Calculated properties

We ran rev-vdW-DF2 on the surface reaction Mo(NH₂)F₂(ads) → MoF₂(ads) + NH₂(ads) on Mo/N-terminated β-Mo₂N(001) and found that its TS Mo···N distance (bond cleavage) is 3.17 Å, its imaginary frequency of the transition state (magnitude, rigid slab) is 151 cm-1, its Bader charge on the adsorbate in the transition state (net) is -1.08 e and its ΔZPE‡ (forward) is -0.05 eV.